DFT results

Ca3Pt8Au (R3m) was studied in DFT-r2SCAN, where its mean Bader basin volume (Ca) equals 12.4 Å³, its mean Bader basin volume (Pt) equals 20.0 Å³ and its mean Bader basin volume (Au) equals 21.2 Å³. rhombohedral TlCs₄Br₆ (R3̄) was studied in r2SCAN+rVV10, where its mean Bader basin volume (Cs) equals 39.3 Å³, its mean Bader basin volume (Tl) equals 25.0 Å³ and its mean Bader basin volume (Br) equals 42.5 Å³. tetragonal Pt₁₄RhV (P4/mmm) was studied in DFT-r2SCAN, where its mean Bader basin volume (V) equals 9.0 Å³, its mean Bader basin volume (Rh) equals 13.2 Å³ and its mean Bader basin volume (Pt) equals 15.6 Å³. Within DFT-r2SCAN, Ba6Mn5OS15 (C2221) is found to have a mean Bader basin volume (Ba) of 25.8 Å³, a mean Bader basin volume (Mn) of 8.9 Å³, a mean Bader basin volume (O) of 14.1 Å³ and a mean Bader basin volume (S) of 26.3 Å³. Ag3CuF6 (P-1) was studied in r2SCAN+U, where its mean Bader basin volume (Ag) equals 17.0 Å³, its mean Bader basin volume (Cu) equals 8.4 Å³ and its mean Bader basin volume (F) equals 12.2 Å³. Within DFT-r2SCAN, La4SnCSb (Cmcm) is found to have a mean Bader basin volume (La) of 25.5 Å³, a mean Bader basin volume (Sn) of 50.0 Å³, a mean Bader basin volume (C) of 17.8 Å³ and a mean Bader basin volume (Sb) of 49.2 Å³. monoclinic Y₄GeTeS₂ (P2/m) was studied in DFT-r2SCAN, where its mean Bader basin volume (Y) equals 16.1 Å³, its mean Bader basin volume (Ge) equals 34.3 Å³, its mean Bader basin volume (Te) equals 37.7 Å³ and its mean Bader basin volume (S) equals 29.2 Å³. Within DFT-r2SCAN, cubic ThNH (F4̄3m) is found to have a mean Bader basin volume (Th) of 19.3 Å³, a mean Bader basin volume (N) of 16.7 Å³ and a mean Bader basin volume (H) of 7.8 Å³. UH2Cl2 (R-3m) was studied in r2SCAN+rVV10, where its mean Bader basin volume (U) equals 17.2 Å³, its mean Bader basin volume (H) equals 5.0 Å³ and its mean Bader basin volume (Cl) equals 26.7 Å³. Within DFT-r2SCAN, monoclinic AgPd₂Mg₈ (C2/m) is found to have a mean Bader basin volume (Mg) of 7.8 Å³, a mean Bader basin volume (Pd) of 48.8 Å³ and a mean Bader basin volume (Ag) of 46.7 Å³. V3CoIr6 (P21/m) was studied in DFT-r2SCAN, where its mean Bader basin volume (V) equals 8.7 Å³, its mean Bader basin volume (Co) equals 10.1 Å³ and its mean Bader basin volume (Ir) equals 16.5 Å³. Within DFT-r2SCAN, orthorhombic ZnMg₂Si (Amm2) is found to have a mean Bader basin volume (Mg) of 7.0 Å³, a mean Bader basin volume (Zn) of 27.9 Å³ and a mean Bader basin volume (Si) of 32.9 Å³.